At the r2SCAN+rVV10 level, the etch step (*Si)GeF3 + HCl(g) → *SiH + GeClF3(g) (HCl breaking the last Ge-Si back bond) on Si(111) surface with each topmost Si atom bonded to one H atom (supercell cross-section 1.15 nm²) shows a zero-point energy correction to the barrier relative to the adsorbed reactant of -0.09 eV, a zero-point vibrational energy (ZPVE) contribution to the transition state energy relative to isolated reactants of -0.06 eV, a change in zero-point energy upon adsorption, before reaction of 0.04 eV and a zero-point contribution to ΔE_rxn from separated reactants to separated products of 0.05 eV.